{"compound": "Sb on Si's site near the interface of SiO2 on the polar faces of 4H-SiC", "system": "1.3 Å into the 4H-SiC from interface 2, the C face, (000-1), of 4H-SiC against SiO2, at a site bonded to 4 C", "method": "r²SCAN", "remark": "one site in one model; includes a wider rearrangement of the stack; not converged with the cell's size; the same calculation in HSE06 missed its lab check", "defect effective U parameter centered on charge state 0 [eV]": -2.58}